1. monoclinic TiSn₂PtSe₈ (space group Cm, #8): r2SCAN+rVV10 formation energy -0.6 eV per atom
2. WRu6Ti5 (space group Cmmm): PET-OMat-S (machine-learned potential) formation energy -0.6 eV per atom
3. Ag3AuIn8 (space group I4/m): r2SCAN+SOC (remark: doubtful: it includes the strain energy of another functional's geometry) formation energy -0.1 eV per atom
4. orthorhombic Ti₂Ni₇ (space group Fmmm, #69): PET-OMat-S (machine-learned potential) formation energy -0.3 eV per atom
5. In3AlN2As2 (space group Pmm2): GGA-PBEsol formation energy -0.1 eV per atom
6. orthorhombic ordered PbMg₀.₅Zn₀.₅Se₂ (space group Pmmm, #47): OFR2 (remark: doubtful: it includes the strain energy of another functional's geometry) formation energy -0.6 eV per atom
7. rhombohedral SrAu₄Sb₂ (space group R3̄m, #166): GGA-PBEsol formation energy -0.3 eV per atom
8. monoclinic ZrPtSe₃Te (space group Cm, #8): r2SCAN+D3(BJ) formation energy -0.8 eV per atom